compound & space group & functional & result \\
\hline
tetragonal GdSnC & P4/nmm & MACE-MPA-0 (machine-learned potential) & lowest Γ-point phonon frequency excluding acoustic modes (imaginary reported as negative) -173.9 cm-1 \\
GaAl4As5 & I-4m2 & PET-OMAD-S+D3(BJ) (machine-learned potential) & lowest Γ-point phonon frequency excluding acoustic modes (imaginary reported as negative) 61.56 cm-1; direction-averaged lattice contribution to the thermal conductivity at room temperature 33.65 W/m·K; phonon thermal conductivity perpendicular to the c-axis at room temperature 38.19 W/m·K; orientation-averaged phonon thermal conductivity at room temperature for isotopically pure material 33.82 W/m·K \\